## perovskite SrIrO3 in Pnma
r²SCAN results
calculated density: 8.85 g/cm3
energy above the convex hull of competing phases: 51 meV per atom
cohesive energy per atom: 5.28 eV/atom
N(E_F): 0.40 per eV per atom

## V2ZnB3 in Cmcm
GGA-PBEsol results
modulus of rigidity (G): 143 GPa
tensile modulus: 351 GPa